{"formula": "reaction Mo(acac)3* → Mo(CH3C(O)CC(CH3)O)(acac)2* + H* on Mo(110) precovered with 4.6 CH3 per nm²", "case": "1.75 nm² cell, acac: acetylacetonate", "xc": "RPBE//rev-vdW-DF2", "remark": "any barrier to entering the layer is left out", "energy of the activated complex relative to the reactant in the gas phase [eV]": 2.74}
{"formula": "the reaction SiH3CH3* → CH3* + SiH3* on Si-terminated tetragonal WSi2(112) precovered with 6.4 Br per nm²", "case": "1.24 nm² cell", "xc": "r²SCAN+rVV10//rev-vdW-DF2", "remark": "the same calculation in rev-vdW-DF2 missed its lab check on clean surfaces' barriers; the layer has a lower arrangement that the search missed; the surface itself rearranges; the layer rearranges into a higher form than its reference, and a lower one may exist; only an estimate, as no saddle converged", "energy of the activated complex relative to the reactant in the gas phase [eV]": 2.39, "difference in gas-referenced transition-state energy between the covered and clean surfaces (covered − clean) [eV]": 1.52}
{"formula": "CH3CH2I* → C2H5* + I* on Cp-precovered Ru(0001) (1.9 Cp/nm²)", "case": "supercell area of 1.59 nm²", "xc": "r²SCAN+rVV10//rev-vdW-DF2", "remark": "the same calculation in rev-vdW-DF2 missed its lab check on clean surfaces' barriers; any barrier to entering the layer is left out; further bonds break past the saddle", "energy of the activated complex relative to the reactant in the gas phase [eV]": -1.33}
{"formula": "the reaction Al(N(CH3)2)3* → Al(N(CH3)2)2* + N(CH3)2* on Al/Sc-terminated Al3Sc(111) precovered with 3.4 N(CH3)2 per nm²", "case": "2.03 nm² cell", "xc": "rev-vdW-DF2", "remark": "this method missed its lab check on clean surfaces' barriers; the layer rearranges into a higher form than its reference, and a lower one may exist; any barrier to entering the layer is left out", "energy of the activated complex relative to the reactant in the gas phase [eV]": -0.02}
{"formula": "the reaction Al(CH3)2Cl* → Al(CH3)Cl* + CH3* on Al/Rh-terminated RhAl(110) precovered with 11.9 F per nm²", "case": "1.01 nm² cell", "xc": "r²SCAN+rVV10//rev-vdW-DF2", "remark": "the same calculation in rev-vdW-DF2 missed its lab check on clean surfaces' barriers; the layer has a lower arrangement that the search missed; the saddle has no imaginary mode on a rigid slab; the surface itself rearranges; the layer rearranges into a higher form than its reference, and a lower one may exist; may include a further rebuilding of the surface; any barrier to entering the layer is left out", "energy of the activated complex relative to the reactant in the gas phase [eV]": -2.01}
{"formula": "formation of 2 NH2* from N2H4* on Ir(111) with acac preadsorbed at an areal density of 3.1 nm⁻²", "case": "1.61 nm² cell, acac: acetylacetonate", "xc": "rev-vdW-DF2", "remark": "this method missed its lab check on clean surfaces' barriers; the layer has a lower arrangement that the search missed; the search may have missed a lower arrangement of the layer; any barrier to entering the layer is left out", "energy of the activated complex relative to the reactant in the gas phase [eV]": -1.01}
{"formula": "the reaction CH3OH* → CH3O* + H* on Rh(211) precovered with 1.7 (Cp) per nm²", "case": "1.78 nm² cell", "xc": "rev-vdW-DF2", "remark": "this method missed its lab check on clean surfaces' barriers; the search may have missed a lower arrangement of the layer; any barrier to entering the layer is left out", "energy of the activated complex relative to the reactant in the gas phase [eV]": -0.14}
{"formula": "the reaction SiH3CH3* → CH3* + SiH3* on Si-terminated TaSi2(10-12) precovered with 7.9 CH3O per nm²", "case": "1.53 nm² cell", "xc": "optB88-vdW//rev-vdW-DF2", "remark": "the same calculation in rev-vdW-DF2 missed its lab check on clean surfaces' barriers; the layer has a lower arrangement that the search missed; the barrier may be too high, as the path starts above the reactants' lowest state; the surface itself rearranges; counts from the reactant's rearranged layer; the top may be too high, as its layer is in a higher form than the reactant's; the search may have missed a lower arrangement of the layer; may include a further rebuilding of the surface", "energy of the activated complex relative to the reactant in the gas phase [eV]": 3.39}
{"formula": "Al(N(CH3)2)3* → Al(N(CH3)2)2* + N(CH3)2* on the Al-terminated (100) surface of RuAl with 11.2 F/nm² preadsorbed", "case": "supercell area of 1.61 nm²", "xc": "r²SCAN+rVV10//rev-vdW-DF2", "remark": "the same calculation in rev-vdW-DF2 missed its lab check on clean surfaces' barriers; the barrier may be too high, as the path starts above the reactants' lowest state; the layer rearranges into a higher form than its reference, and a lower one may exist; the search may have missed a lower arrangement of the layer; any barrier to entering the layer is left out", "energy of the activated complex relative to the reactant in the gas phase [eV]": -2.06}
{"formula": "NbF5* → NbF4* + F* step on Si-terminated NbSi2(10-12) at a CH3 precoverage of 6.5 nm⁻²", "case": "supercell area of 1.53 nm²", "xc": "optB88-vdW//rev-vdW-DF2", "remark": "the same calculation in rev-vdW-DF2 missed its lab check on clean surfaces' barriers; the surface itself rearranges; the layer rearranges into a higher form than its reference, and a lower one may exist; may include a further rebuilding of the surface; only an estimate, as no saddle converged", "energy of the activated complex relative to the reactant in the gas phase [eV]": 0.36}
{"formula": "Ta(CH3)3Cl2* scission to Ta(CH3)3Cl* + Cl* on Al-terminated Al3Ta (110) precovered by 7.2 Cl nm⁻²", "case": "supercell area of 1.4 nm²", "xc": "RPBE//rev-vdW-DF2", "remark": "the layer has a lower arrangement that the search missed; the barrier may be far too high, as the path may not begin at the reactant's lowest pose; the surface itself rearranges; counts from the reactant's rearranged layer; may include a further rebuilding of the surface; only an estimate, as no saddle converged", "energy of the activated complex relative to the reactant in the gas phase [eV]": 1.66}
{"formula": "the reaction SiCl4* → SiCl3* + Cl* on Co/Si-terminated CoSi(100) precovered with 20.5 Co per nm²", "case": "1.17 nm² cell", "xc": "RPBE//rev-vdW-DF2", "remark": "further bonds break past the saddle", "energy of the activated complex relative to the reactant in the gas phase [eV]": 1.02, "difference in gas-referenced transition-state energy between the covered and clean surfaces (covered − clean) [eV]": -0.05}
{"formula": "the reaction RuO4* → RuO3* + O* on Ru/Si-terminated CsCl-type RuSi(110) precovered with 4.1 N(CH3)2 per nm²", "case": "0.97 nm² cell", "xc": "RPBE//rev-vdW-DF2", "remark": "the surface itself rearranges; the layer rearranges into a higher form than its reference, and a lower one may exist; only an estimate, as no saddle converged", "energy of the activated complex relative to the reactant in the gas phase [eV]": -0.64, "difference in gas-referenced transition-state energy between the covered and clean surfaces (covered − clean) [eV]": 1.68}
{"formula": "reaction CH4* → CH3* + H* on Si-terminated tetragonal MoSi2(112) precovered with 6.5 CH3 per nm²", "case": "supercell area of 1.24 nm²", "xc": "rev-vdW-DF2", "remark": "this method missed its lab check on clean surfaces' barriers; the layer has a lower arrangement that the search missed; the surface itself rearranges; may include a further rebuilding of the surface", "energy of the activated complex relative to the reactant in the gas phase [eV]": 1.92, "difference in gas-referenced transition-state energy between the covered and clean surfaces (covered − clean) [eV]": 0.62}
{"formula": "reaction Ni(EtCp)2* → Ni(cyclo[C(CHCH3)CHCHCHCH])(EtCp)* + H* on Ni/Si-terminated NiSi(111) precovered with 3.9 CH3 per nm²", "case": "supercell area of 1.54 nm²", "xc": "optB88-vdW//rev-vdW-DF2", "remark": "the same calculation in rev-vdW-DF2 missed its lab check on clean surfaces' barriers; any barrier to entering the layer is left out", "energy of the activated complex relative to the reactant in the gas phase [eV]": -0.76}
{"formula": "reaction Al(C2H5)2(Cp)* → Al(C2H5)2* + (Cp)* on Al/Cu-terminated η2-CuAl(001) (axes b < c < a)", "xc": "RPBE//rev-vdW-DF2", "energy of the activated complex relative to the reactant in the gas phase [eV]": 0.38}
{"formula": "reaction AlH2(dmap)* → AlH2* + dmap* on Al/Cu-terminated θ-CuAl2(101)", "case": "dmap: 1-dimethylamino-2-propoxide", "xc": "RPBE//rev-vdW-DF2", "remark": "the barrier may be far too high, as the path may not begin at the reactant's lowest pose; DFT didn't follow the whole path", "energy of the activated complex relative to the reactant in the gas phase [eV]": 0.37}
{"formula": "scission of surface-bound SiCl3CH3 into surface-bound CH3 and SiCl3 on Co(0001)", "xc": "RPBE//rev-vdW-DF2", "remark": "the path may rise further; only an estimate, as no saddle converged; further bonds break past the saddle", "energy of the activated complex relative to the reactant in the gas phase [eV]": 2.17}
{"formula": "reaction Al(EtCp)Cl2* → AlCl2* + (EtCp)* on Al-terminated NiAl(100)", "xc": "optB88-vdW//rev-vdW-DF2", "remark": "the same calculation in rev-vdW-DF2 missed its lab check", "energy of the activated complex relative to the reactant in the gas phase [eV]": -3.35}
{"formula": "TiI4* → TiI3* + I* step on Al-terminated Al3Ti(110) at a CH3CH(CH2)CH3 precoverage of 3.6 nm⁻²", "case": "supercell area of 1.4 nm²", "xc": "optB88-vdW//rev-vdW-DF2", "remark": "the same calculation in rev-vdW-DF2 missed its lab check on clean surfaces' barriers; any barrier to entering the layer is left out", "energy of the activated complex relative to the reactant in the gas phase [eV]": -0.09}
{"formula": "Co(CO)3(NO)* → Co(CO)2(NO)* + CO* on H-precovered, Si-terminated CoSi2(111) (8.1 H/nm²)", "case": "supercell area of 1.12 nm²", "xc": "r²SCAN+rVV10//rev-vdW-DF2", "remark": "the same calculation in rev-vdW-DF2 missed its lab check on clean surfaces' barriers; counts from the reactant's rearranged layer; the top may be too high, as its layer is in a higher form than the reactant's; any barrier to entering the layer is left out", "energy of the activated complex relative to the reactant in the gas phase [eV]": 0.04}
{"formula": "the reaction SiH3N(CH3)2* → N(CH3)2* + SiH3* on Si-terminated Mo3Si(110) precovered with 16.3 O per nm²", "case": "1.35 nm² cell", "xc": "r²SCAN+rVV10//rev-vdW-DF2", "remark": "the same calculation in rev-vdW-DF2 missed its lab check on clean surfaces' barriers; the barrier may be too high, as the path starts above the reactants' lowest state; the surface itself rearranges; counts from the reactant's rearranged layer; the top may be too high, as its layer is in a higher form than the reactant's; the search may have missed a lower arrangement of the layer; may include a further rebuilding of the surface; any barrier to entering the layer is left out", "energy of the activated complex relative to the reactant in the gas phase [eV]": 0.07}